Computed values

Q: What does r2SCAN give for a neutral Sb-on-Zr antisite in HfZrSbAs (space group P-6m2) (32-atom cell)?
A: The electronic density of states near the Fermi level (within about 0.4 eV) is 0.330 states/eV per atom.

Task: estimate the SevenNet-0+D3(BJ) (machine-learned potential) result for Sr2ZnPBi (space group P21/m).
Answer: E_form -0.83 eV/atom

Q: What does HSE12 give for a Ba dopant on an Y site (site 1 of 2) in hexagonal YGaO3 (space group P63cm) (site fraction 1/6)?
A: The calculated widest gap in the density of states around EF is 3.272 eV, the total spin magnetic moment of the cell is 1 μ_B and the maximum site-projected spin moment is 0.316 μ_B.

Q: What does r2SCAN give for the (001) face of thallium manganese chloride (space group Pnma) (t_film = 7.2 Å)?
A: The E_vac − E_VBM is 5.93 eV.

Task: estimate the BEEF-vdW result for a Cl dopant on a C site (site 2 of 3) in Nb8C3N5 (space group Amm2) (site fraction 1/6) (remark: doubtful: it includes the strain energy of another functional's geometry).
Answer: substitution energy E_sub 1.13 eV

Task: estimate the r2SCAN result for a Na dopant on a Zr site in Zr-Ta-Nb compound ZrTa3Nb4 (space group P4/mmm) (site fraction 1/4).
Answer: unit-cell parameter a 4.703 Å, c lattice constant 6.693 Å, ⟨dNN⟩ (dopant site, 8-fold coordination) 2.879 Å and per-atom volume change ΔV/V0 -0.265 %

Task: estimate the PET-OMAD-S (machine-learned potential) result for LaGaN2 (space group P3121).
Answer: mean atomic volume 15.0 Å3/atom

Task: estimate the EAM (force field) result for the Ni-Pt-Ag-Cu compound NiPt2AgCu4 (space group Pmm2).
Answer: transverse elastic wave velocity in the polycrystal 1.738 km/s and Debye characteristic temperature from elastic data 250.1 K

Task: estimate the r2SCAN result for ordered AlP0.5As0.5 (space group I-42d).
Answer: reciprocal of the direction-averaged inverse hole effective mass 0.317 m0

Task: estimate the r2SCAN result for the hafnium gold arsenide Hf6AuAs2 (space group P-62m).
Answer: mean atomic volume 19.7 Å3/atom

Q: What does PBEsol+DMFT give for the (100) face of LaRhNiSnSb (space group P4/nmm) (t_film = 4.4 Å)?
A: The largest long-lived d-shell local moment in the paramagnetic state is 0.083 μ_B, the maximum instantaneous local moment of a d shell is 1.169 μ_B and the quasiparticle mass renormalization is 1.162.

Q: What does HSE12 give for the magnesium vanadium iodide Mg2VI6 (space group P-31m)?
A: The maximum site-projected spin moment is 2.685 μ_B.

Q: What does vdW-DF-C09 give for the (100) surface of LiCaBi (space group Pnma) (11.5 Å film) (remark: doubtful: it includes the strain energy of another functional's geometry)?
A: The surface energy per unit area is 1.12 J/m2.

Q: What does r2SCAN+SOC give for a neutral La interstitial in La10Sn4O3 (space group I4/mmm) (34-atom cell, from the pure elements) (remark: doubtful: it includes the strain energy of another functional's geometry)?
A: The E_form is 0.57 eV.

Q: What does HSE06 give for the barium gallium silicide Ba3Ga4Si2 (space group C2/m)?
A: The electronic density of states near the Fermi level (within about 0.4 eV) is 0.351 states/eV per atom.

Q: What does HSE06 give for an Er dopant on a Sc site in wolframite-type scandium niobate (space group P2/c) (site fraction 1/4)?
A: The calculated highest occupied to lowest unoccupied eigenvalue gap is 5.144 eV, the total spin magnetic moment of the cell is 3 μ_B and the maximum site-projected spin moment is 2.955 μ_B.

Task: estimate the TASK result for the zirconium selenide ZrSe (space group P63/mmc).
Answer: electronic density of states near the Fermi level (within about 0.4 eV) 0.341 states/eV per atom

Task: estimate the DD-r2SCANH result for P substituting for O (3-fold site) in β-B2O3 (space group Cmc21) (1 in 18) (remark: doubtful).
Answer: calculated widest gap in the density of states around EF 4.971 eV
Experimentally, undoped B2O3 (amorphous) has an optical gap of 7.2 eV (UV absorption edge).

Q: What does HSE06 give for a neutral vanadium vacancy in tantalum vanadium nitride Ta4VN5 (space group P-6m2) (40 atoms per supercell, pure elements as reference) (remark: doubtful: it includes the strain energy of another functional's geometry)?
A: The E_form is 3.92 eV.

Q: What does r2SCAN give for a neutral Y-on-Zn antisite in YScZnIn (space group F-43m) (32-atom cell)?
A: The average outward breathing displacement of the defect's nearest neighbours is 0.154 Å and the maximum host-atom displacement is 0.163 Å.

Q: What does EAM (force field) give for the (110) face of Ag-Cu compound Ag3Cu2 (space group P4mm) (t_film = 8.1 Å)?
A: The surface energy per unit area is 1.04 J/m2.

Q: What does vdW-DF-C09 give for the Co-Al compound Co2Al5 (space group P63/mmc)?
A: The electronic density of states near the Fermi level (within about 0.4 eV) is 0.280 states/eV per atom.

Q: What does r2SCAN give for the Hf-In-Sn compound Hf4InSn (space group P4/mcc)?
A: The electronic density of states near the Fermi level (within about 0.4 eV) is 0.664 states/eV per atom.

Q: What does PBEsol give for the Mg-Fe-Rh compound Mg4FeRh5 (space group P4/mmm)?
A: The elastic stiffness coefficient c13 is 105.5 GPa, the elastic stiffness coefficient c33 is 196.4 GPa, the elastic stiffness coefficient c44 is 90.84 GPa, the maximum site-projected spin moment is 3.216 μ_B, the Hill-averaged Poisson ratio is 0.284 and the aggregate compressional wave velocity VP is 5.520 km/s.